According to DFT (LDA), MoAl5 (P6_322, No. 182) has a density of states within about 0.4 eV of the Fermi level of 0.195 states/eV per atom.
According to AM05, CrMoSi4C6 (P3m1, No. 156) has a density of states within about 0.4 eV of the Fermi level of 0.285 states/eV per atom, a spin polarisation near the Fermi level of 14.34 % and a largest spin moment on one atom of 1.838 μB.
According to DFT-PBEsol, CuAuMnGeSe4 (I-4, No. 82) has a density of states within about 0.4 eV of the Fermi level of 0.270 states/eV per atom, a spin polarisation near the Fermi level of 12.29 %, a shear modulus (Hill average) of 15.62 GPa, a Young's modulus (Hill average) of 43.35 GPa, a highest zone-centre vibration of the computed cell of 239.8 cm⁻¹ and a largest spin moment on one atom of 4.022 μB.
According to rev-vdW-DF2, Mg3Hf3NiPd5 (Cmm2, No. 35) has a density of states within about 0.4 eV of the Fermi level of 0.580 states/eV per atom.